Calculated properties

Q: What does rev-vdW-DF2 give for the conversion of surface-bound CH3CH(CH3)OH to surface-bound CH3C(CH3)OH and one H adatom on Mo(110) with acac preadsorbed at an areal density of 2.3 nm⁻² (1.75 nm² cell, acac: acetylacetonate) (remark: this method missed its lab check on clean surfaces' barriers; the layer has a lower arrangement that the search missed; the barrier may be too high, as the path starts above the reactants' lowest state; the clean surface's cell may differ in width)?
A: The coverage-induced shift of the transition-state energy from its clean-surface value, both relative to the gas phase is 0.75 eV.

Task: estimate the PBEsol on HSE06 geometries result for a boron–aluminum defect pair (B_Si–Al_Si) in sinoite (disilicon dinitride oxide) (charge +1, spin 3/2, about C1 symmetry, nucleus: Si with 1 O at 1.60 Å and 3 N at 1.70 to 1.77 Å, 3.45 Å from the atom with the most spin).
Answer: local spin population from Voronoi analysis -0.001 electrons

Task: estimate the binary-encounter-Bethe (BEB) theory on G0W0 levels//ωB97X-D3(BJ) result for gaseous Si(OSiH3) (name: (siloxo)silicon) (remark: not checked against measurements).
Answer: electron-impact TICS at 50 eV 9.37 Å², electron-impact TICS at 70 eV 9.53 Å², electron-impact TICS at 100 eV 8.98 Å², electron-impact TICS at 200 eV 6.83 Å², electron-impact TICS at 500 eV 3.89 Å² and electron-impact TICS at 1000 eV 2.32 Å²

Q: What does DD-PBE0 on HSE06 geometries give for a lanthanum–aluminum defect pair (La_Hf–Al_Si) in zircon-type hafnium silicate (charge -1, spin 1/2, about C1 symmetry, nucleus: Hf with 8 O at 2.05 to 2.30 Å, 2.05 Å from the atom with the most spin) (remark: the isotropic part lacks core polarization)?
A: The isotropic hyperfine coupling constant of ¹⁷⁷Hf is -19.3 MHz and the dipolar ¹⁷⁷Hf hyperfine coupling constant T (A∥ = a_iso + 2T) is 0.40 MHz.

Q: What does DD-r2SCAN give for an yttrium–chlorine defect pair (Y_Zr–Cl_O) in monoclinic zirconia (ground-state configuration in each charge state) (remark: the supercell may bias an open shell's anisotropy; unreliable, as a carrier is only weakly bound; not checked against measurements)?
A: The minimum principal component of the elastic dipole tensor, charge state -1, Fermi level at the valence band maximum (positive for expansion) is 6.9 eV, the intermediate principal component of the defect elastic dipole in charge state -1, Fermi energy at the valence-band maximum, positive for a defect that expands the host is 17.5 eV and the largest elastic dipole eigenvalue at charge -1, Fermi energy at the valence-band maximum (positive if the lattice expands) is 28.4 eV.

Q: What does r²SCAN give for Ti substituting for Co at the Σ5 (310)[001] symmetric tilt grain boundary in fluorite CoSi2 (most stable site, one solute atom per 0.89 nm²) (remark: a lower, rearranged form isn't counted)?
A: The shortest Ti-Si distance from the solute is 2.51 angstrom, the shortest Ti-Co distance from the solute is 2.67 angstrom, the Bader charge of the Ti solute is 1.32 e and the V_Voronoi of the Ti solute is 13.4 Å3.

Task: estimate the optB88-vdW//rev-vdW-DF2 result for CH3C(O)O* dissociation to CH3CO* + O* at the (111) surface of platinum (remark: not checked against measurements).
Answer: reaction energy for separately adsorbed reactants and products 0.68 eV

Task: estimate the r²SCAN result for an O vacancy with added Se near the interface of amorphous SiO2 on amorphous InGaZnO4 (1.3 Å into the amorphous InGaZnO4 from interface 1) (remark: one site in one model; a metastable level in HSE06; the glass itself may hold the carrier; includes a wider rearrangement of the stack; an unsure charge correction; the same calculation in HSE06 missed its lab check).
Answer: +4/+3 trap level above the valence band edge of amorphous InGaZnO4 1.48 eV

Task: estimate the r²SCAN result for a Zn atom (neighbours O at 1.89, 1.94 and 1.98 Å; nearest metal Zn at 2.65 Å; 1.91 Å from the defect) at an O vacancy holding one H (charge 0; as H on metal; the missing O was bonded to 4 Zn; nearest metals Zn at 1.9 Å, Zn at 2.0 Å, Zn at 2.1 Å, Zn at 2.4 Å and Zn at 3.6 Å) in amorphous Ga-Zn-O with Ga:Zn = 1:5 (remark: a learned potential made the glass; this form is never the stable one in HSE06).
Answer: s-orbital spin population in the atom's PAW sphere 0.038 electrons, p-projected spin density integrated over the atomic PAW sphere 0.048 electrons and d contribution to the atomic spin moment inside the PAW sphere 0.015 electrons

Q: What does HSE06 give for vanadium (V, which isn't a vacancy) on Si's site next to interstitial C in 4H-SiC (P63mc) (4H polytype, charge 0, spin 1/2, on the quasi-cubic site of Si, about Cs symmetry, nucleus: Si with 4 C at 1.86 to 1.90 Å, 3.11 Å from the atom with the most spin, mean of 2 alike) (remark: the isotropic part lacks core polarization)?
A: The smallest-magnitude principal value of the ²⁹Si hyperfine tensor is -22.8 MHz, the middle principal silicon-29 HFC value by magnitude is -23.4 MHz and the ²⁹Si HF tensor principal value Aii (largest in magnitude) is -27.6 MHz.

Task: estimate the PBEsol ΔSCF on r2SCAN+rVV10 geometries result for a surface W atom (bonded to 10 W, and to 2 C and O of the adsorbate; 0.1 Å above the adsorbate-free surface's top heavy atom) beside the adsorbed product of the step CCTBA → CO* + C11H10Co2O5* (CCTBA dissociates at its Co-C bond) on W(110) (clean surface) (adsorbate coverage of 0.88 per nm²) (remark: its lab check passed, but had no case like this; the product may have lower forms).
Answer: W 4f7/2 BE (vs. EF, one-point calibration to experiment) 31.54 eV and ΔBE(W 4f7/2) vs. the substrate peak 0.14 eV

Q: What does r2SCAN+rVV10 give for a single Ni adatom on Si(100)-(2×1), with one OH and one H on each dimer, and every OH on the same side of the row (remark: the saddle lies beneath the surface)?
A: The shortest distance to an Si atom at the transition state of the lowest-barrier hop is 2.13 angstrom, the height h at the TS of the most favorable hop, above the top atom of the clean surface is -2.78 angstrom, the q_Bader(TS), lowest-barrier hop is -0.81 e and the magnitude of the adatom's Hirshfeld magnetic moment (spin only) at the easiest hop's transition state is 0.00 μB.